| Crystal | Symmetry | Method | Enthalpy of formation [eV/atom] |
|---|---|---|---|
| cubic perovskite NbBaO<sub>3</sub> | Pm-3m | MACE-MPA-0 (machine-learned potential) | -2.9 |